Simulation summary

Task: estimate the LAK with a full core hole on r2SCAN geometries result for an O atom (neighbours Zn at 1.96 Å (which has 4 O), In at 2.08 Å (5 O), In at 2.09 Å (6 O); 3.01 Å from the defect) at an O vacancy (charge 0; the missing O was bonded to 1 In and 2 Ga; nearest metals Ga at 1.6 Å, Ga at 1.6 Å, In at 2.7 Å, Ga at 3.2 Å and Zn at 3.3 Å) in amorphous In-Ga-Zn oxide (In:Ga:Zn = 2:1:2) (1 eV broadening, energy scale calibrated to ZnO's measured peak) (remark: not checked against measurements; a learned potential made the glass).
Answer: O K-edge XANES peak height (absolute cross section, peak 1 of 3) 0.76 Mb, peak absorption cross section at the oxygen K edge (2nd peak out of 3) 0.75 Mb and O K-edge XAS peak height (absolute cross section, 3rd of 3 peaks) 0.91 Mb

Q: What does r2SCAN with half a core hole give for an O atom (neighbours Ga at 1.88 Å (which has 4 O), Ga at 1.90 Å (4 O), Ga at 1.99 Å (5 O); 3.3 Å from the defect) at an O vacancy (charge +2; the missing O was bonded to 1 In, 1 Ga and 1 Zn; nearest metals Zn at 2.4 Å, In at 2.5 Å, Ga at 2.8 Å, Zn at 3.1 Å and Zn at 3.3 Å) in non-crystalline In–Ga–Zn oxide with [In]:[Ga]:[Zn] = 1:3:2 (broadening width 1 eV, energies corrected to reproduce the experimental peak in ZnO) (remark: not checked against measurements; a learned potential made the glass)?
A: The O K-edge XANES peak height (absolute cross section, peak 1 of 3) is 1.26 Mb, the peak absorption cross section at the oxygen K edge (2nd peak out of 3) is 1.07 Mb and the O K-edge XAS peak height (absolute cross section, 3rd of 3 peaks) is 0.85 Mb.

Task: estimate the LAK with a full core hole on r2SCAN geometries result for an O atom (neighbours In at 2.08 Å (which has 6 O), In at 2.10 Å (5 O), In at 2.10 Å (5 O)) in non-crystalline In–Ga–Zn oxide with [In]:[Ga]:[Zn] = 3:1:2 (sample 4, generated by quenching, no defect introduced, smeared by 1 eV, energy axis anchored to the peak position measured for ZnO) (remark: not checked against measurements; a learned potential made the glass).
Answer: O K-edge XANES peak height (absolute cross section, peak 1 of 3) 0.73 Mb, peak absorption cross section at the oxygen K edge (2nd peak out of 3) 0.56 Mb and O K-edge XAS peak height (absolute cross section, 3rd of 3 peaks) 0.81 Mb

Task: estimate the r2SCAN with half a core hole result for an O atom (neighbours Zn at 1.96 Å (which has 5 O), Zn at 2.05 Å (4 O), In at 2.16 Å (6 O), In at 2.24 Å (5 O)) in non-crystalline In–Ga–Zn oxide with [In]:[Ga]:[Zn] = 5:1:6 (sample 1, generated by quenching, no defect introduced, smeared by 1 eV, energy axis anchored to the peak position measured for ZnO) (remark: not checked against measurements; a learned potential made the glass).
Answer: O K-edge XANES peak height (absolute cross section, peak 1 of 3) 1.03 Mb, peak absorption cross section at the oxygen K edge (2nd peak out of 3) 1.08 Mb and O K-edge XAS peak height (absolute cross section, 3rd of 3 peaks) 0.47 Mb

Q: What does LAK with a full core hole on r2SCAN geometries give for an O atom (of a hydroxyl; neighbours Zn at 2.02 Å (which has 4 O), Zn at 2.09 Å (5 O), In at 2.17 Å (6 O); H at 0.996 Å; 1.0 Å from the defect) at interstitial H (charge +1; as a hydroxyl; nearest metals Zn at 2.4 Å, In at 2.6 Å, Zn at 2.6 Å, Ga at 2.7 Å and In at 2.8 Å) in non-crystalline In–Ga–Zn oxide with [In]:[Ga]:[Zn] = 2:1:1 (broadening width 1 eV, energies corrected to reproduce the experimental peak in ZnO) (remark: not checked against measurements; a learned potential made the glass; includes a lasting rearrangement of the glass)?
A: The O K-edge XANES peak height (absolute cross section, peak 1 of 2) is 0.86 Mb and the peak absorption cross section at the oxygen K edge (2nd peak out of 2) is 1.35 Mb.

Q: What does r2SCAN with half a core hole give for an O atom (neighbours Ga at 2.02 Å (which has 5 O), Ga at 2.08 Å (4 O), In at 2.14 Å (4 O), In at 2.24 Å (5 O)) in amorphous InGaZnO4 of low density (5.24 g/cm³) (defect-free, quenched sample 3, 1 eV broadening, energy scale calibrated to ZnO's measured peak) (remark: not checked against measurements; a learned potential made the glass)?
A: The O K-edge XANES peak height (absolute cross section, peak 1 of 5) is 0.70 Mb, the peak absorption cross section at the oxygen K edge (2nd peak out of 5) is 1.40 Mb, the O K-edge XAS peak height (absolute cross section, 3rd of 5 peaks) is 1.09 Mb, the O K-edge absorption cross section at the 4th of 5 peaks is 0.66 Mb and the O K-edge absorption cross section at the 5th of 5 peaks is 0.43 Mb.

Task: estimate the r2SCAN with half a core hole result for an O atom (neighbours Zn at 1.93 Å (which has 4 O), In at 2.04 Å (5 O), In at 2.13 Å (6 O)) in amorphous indium-zinc oxide (1:1 In:Zn) (sample 1, generated by quenching, no defect introduced, smeared by 1 eV, energy axis anchored to the peak position measured for ZnO) (remark: not checked against measurements; a learned potential made the glass).
Answer: O K-edge XANES peak height (absolute cross section, peak 1 of 4) 0.97 Mb, peak absorption cross section at the oxygen K edge (2nd peak out of 4) 0.84 Mb, O K-edge XAS peak height (absolute cross section, 3rd of 4 peaks) 0.83 Mb and O K-edge absorption cross section at the 4th of 4 peaks 0.50 Mb

Q: What does r2SCAN with half a core hole give for an O atom (neighbours Ga at 1.82 Å (which has 4 O), Zn at 2.04 Å (5 O), In at 2.20 Å (6 O)) in non-crystalline In–Ga–Zn oxide with [In]:[Ga]:[Zn] = 2:2:1 (sample 1, generated by quenching, no defect introduced, smeared by 1 eV, energy axis anchored to the peak position measured for ZnO) (remark: not checked against measurements; a learned potential made the glass)?
A: The O K-edge XANES peak height (absolute cross section, peak 1 of 3) is 1.13 Mb, the peak absorption cross section at the oxygen K edge (2nd peak out of 3) is 1.04 Mb and the O K-edge XAS peak height (absolute cross section, 3rd of 3 peaks) is 1.03 Mb.

Task: estimate the r2SCAN with a full core hole result for an O atom (neighbours In at 2.13 Å (which has 5 O), Ga at 2.16 Å (5 O), In at 2.22 Å (5 O), In at 2.27 Å (5 O)) in non-crystalline In–Ga–Zn oxide with [In]:[Ga]:[Zn] = 3:1:1 (sample 2, generated by quenching, no defect introduced, smeared by 1 eV, energy axis anchored to the peak position measured for ZnO) (remark: not checked against measurements; a learned potential made the glass).
Answer: O K-edge XANES peak height (absolute cross section, peak 1 of 4) 1.12 Mb, peak absorption cross section at the oxygen K edge (2nd peak out of 4) 0.55 Mb, O K-edge XAS peak height (absolute cross section, 3rd of 4 peaks) 0.80 Mb and O K-edge absorption cross section at the 4th of 4 peaks 0.34 Mb

Q: What does r2SCAN with half a core hole give for an O atom (neighbours Zn at 1.91 Å (which has 3 O), Zn at 2.00 Å (4 O), Zn at 2.01 Å (4 O), In at 2.14 Å (5 O); 3.08 Å from the defect) at an O vacancy (charge +2; the missing O was bonded to 2 In and 2 Zn; nearest metals In at 2.2 Å, Zn at 2.5 Å, Zn at 2.5 Å, In at 2.7 Å and In at 3.2 Å) in amorphous indium-zinc oxide (1:3 In:Zn) (broadening width 1 eV, energies corrected to reproduce the experimental peak in ZnO) (remark: not checked against measurements; a learned potential made the glass)?
A: The O K-edge XANES peak height (absolute cross section, peak 1 of 3) is 1.07 Mb, the peak absorption cross section at the oxygen K edge (2nd peak out of 3) is 0.71 Mb and the O K-edge XAS peak height (absolute cross section, 3rd of 3 peaks) is 0.74 Mb.

Q: What does r2SCAN with a full core hole give for an O atom (neighbours Ga at 1.82 Å (which has 4 O), Zn at 1.95 Å (4 O), Zn at 1.99 Å (4 O); 2.77 Å from the defect) at an O vacancy (charge +2; the missing O was bonded to 1 In, 2 Ga and 1 Zn; nearest metals Zn at 2.3 Å, In at 2.6 Å, Ga at 2.8 Å, Ga at 2.9 Å and Ga at 3.1 Å) in amorphous In-Ga-Zn oxide (In:Ga:Zn = 1:3:6) (1 eV broadening, energy scale calibrated to ZnO's measured peak) (remark: not checked against measurements; a learned potential made the glass)?
A: The O K-edge XANES peak height (absolute cross section, peak 1 of 2) is 1.13 Mb and the peak absorption cross section at the oxygen K edge (2nd peak out of 2) is 0.40 Mb.

Task: estimate the r2SCAN with half a core hole result for an O atom (neighbours In at 2.12 Å (which has 5 O), In at 2.13 Å (5 O), In at 2.21 Å (5 O), In at 2.44 Å (6 O); 1.59 Å from the defect) at an O vacancy (charge +2; the missing O was bonded to 3 In; nearest metals In at 2.3 Å, In at 2.4 Å, In at 2.5 Å, In at 2.8 Å and Ga at 3.7 Å) in amorphous In-Ga oxide (In:Ga = 3:1) (1 eV broadening, energy scale calibrated to ZnO's measured peak) (remark: not checked against measurements; a learned potential made the glass).
Answer: O K-edge XANES peak height (absolute cross section, peak 1 of 4) 1.42 Mb, peak absorption cross section at the oxygen K edge (2nd peak out of 4) 0.73 Mb, O K-edge XAS peak height (absolute cross section, 3rd of 4 peaks) 0.66 Mb and O K-edge absorption cross section at the 4th of 4 peaks 0.44 Mb

Q: What does LAK with a full core hole on r2SCAN geometries give for an O atom (neighbours Ga at 1.84 Å (which has 4 O), Ga at 1.87 Å (4 O), Ga at 2.01 Å (5 O)) in a-Ga2O3 (sample 4, generated by quenching, no defect introduced, smeared by 1 eV, energy axis anchored to the peak position measured for ZnO) (remark: not checked against measurements; a learned potential made the glass)?
A: The O K-edge XANES peak height (absolute cross section, peak 1 of 3) is 1.15 Mb, the peak absorption cross section at the oxygen K edge (2nd peak out of 3) is 0.71 Mb and the O K-edge XAS peak height (absolute cross section, 3rd of 3 peaks) is 0.50 Mb.

Task: estimate the LAK with a full core hole on r2SCAN geometries result for an O atom (neighbours Ga at 1.84 Å (which has 4 O), Zn at 1.91 Å (4 O), In at 2.12 Å (5 O)) in non-crystalline In–Ga–Zn oxide with [In]:[Ga]:[Zn] = 1:1:2 (sample 3, generated by quenching, no defect introduced, smeared by 1 eV, energy axis anchored to the peak position measured for ZnO) (remark: not checked against measurements; a learned potential made the glass).
Answer: O K-edge XANES peak height (absolute cross section, peak 1 of 2) 0.85 Mb and peak absorption cross section at the oxygen K edge (2nd peak out of 2) 1.04 Mb

Q: What does LAK with a full core hole on r2SCAN geometries give for an O atom (neighbours In at 2.06 Å (which has 5 O), In at 2.10 Å (5 O), In at 2.13 Å (5 O); 2.61 Å from the defect) at an O vacancy (charge 0; the missing O was bonded to 2 In and 2 Ga; nearest metals Ga at 1.5 Å, Ga at 1.7 Å, In at 2.3 Å, In at 2.4 Å and Ga at 3.4 Å) in non-crystalline In–Ga–Zn oxide with [In]:[Ga]:[Zn] = 4:1:1 (broadening width 1 eV, energies corrected to reproduce the experimental peak in ZnO) (remark: not checked against measurements; a learned potential made the glass; the structure isn't a minimum in HSE06)?
A: The O K-edge XANES peak height (absolute cross section, peak 1 of 3) is 0.89 Mb, the peak absorption cross section at the oxygen K edge (2nd peak out of 3) is 0.66 Mb and the O K-edge XAS peak height (absolute cross section, 3rd of 3 peaks) is 0.53 Mb.

Q: What does LAK with a full core hole on r2SCAN geometries give for an O atom (neighbours In at 2.05 Å (which has 6 O), In at 2.11 Å (6 O), In at 2.20 Å (6 O), In at 2.23 Å (6 O)) in a-In2O3 (sample 4, generated by quenching, no defect introduced, smeared by 1 eV, energy axis anchored to the peak position measured for ZnO) (remark: not checked against measurements; a learned potential made the glass)?
A: The O K-edge XANES peak height (absolute cross section, peak 1 of 3) is 0.99 Mb, the peak absorption cross section at the oxygen K edge (2nd peak out of 3) is 0.93 Mb and the O K-edge XAS peak height (absolute cross section, 3rd of 3 peaks) is 0.86 Mb.

Q: What does LAK with a full core hole on r2SCAN geometries give for an O atom (neighbours Ga at 1.84 Å (which has 4 O), Zn at 1.99 Å (4 O), In at 2.22 Å (6 O), In at 2.61 Å (5 O)) in non-crystalline In–Ga–Zn oxide with [In]:[Ga]:[Zn] = 4:2:3 (sample 2, generated by quenching, no defect introduced, smeared by 1 eV, energy axis anchored to the peak position measured for ZnO) (remark: not checked against measurements; a learned potential made the glass)?
A: The O K-edge XANES peak height (absolute cross section, peak 1 of 2) is 1.16 Mb and the peak absorption cross section at the oxygen K edge (2nd peak out of 2) is 1.13 Mb.

Q: What does r2SCAN with a full core hole give for an O atom (neighbours Zn at 1.97 Å (which has 4 O), In at 2.13 Å (6 O), Ga at 2.15 Å (5 O), In at 2.21 Å (5 O)) in non-crystalline In–Ga–Zn oxide with [In]:[Ga]:[Zn] = 10:1:1 (sample 2, generated by quenching, no defect introduced, smeared by 1 eV, energy axis anchored to the peak position measured for ZnO) (remark: not checked against measurements; a learned potential made the glass)?
A: The O K-edge XANES peak height (absolute cross section, peak 1 of 3) is 1.06 Mb, the peak absorption cross section at the oxygen K edge (2nd peak out of 3) is 0.84 Mb and the O K-edge XAS peak height (absolute cross section, 3rd of 3 peaks) is 0.61 Mb.

Q: What does r2SCAN with a full core hole give for an O atom (of a hydroxyl; neighbours Ga at 1.96 Å (which has 5 O), In at 2.09 Å (6 O); H at 1.008 Å; 1.01 Å from the defect) at interstitial H (charge +1; as a hydroxyl; nearest metals Ga at 2.5 Å, Ga at 2.7 Å, In at 2.7 Å, In at 2.7 Å and Ga at 2.8 Å) in amorphous In-Ga oxide (In:Ga = 1:1) (1 eV broadening, energy scale calibrated to ZnO's measured peak) (remark: not checked against measurements; a learned potential made the glass)?
A: The O K-edge XANES peak height (absolute cross section, peak 1 of 2) is 0.90 Mb and the peak absorption cross section at the oxygen K edge (2nd peak out of 2) is 1.25 Mb.

Task: estimate the r2SCAN with half a core hole result for the mean spectrum of 8 random O atoms in non-crystalline In–Ga–Zn oxide with [In]:[Ga]:[Zn] = 1:1:4 (sample 3, generated by quenching, no defect introduced, smeared by 1 eV, energy axis anchored to the peak position measured for ZnO) (remark: not checked against measurements; a learned potential made the glass).
Answer: O K-edge XAS cross section at the maximum of the sole peak 1.26 Mb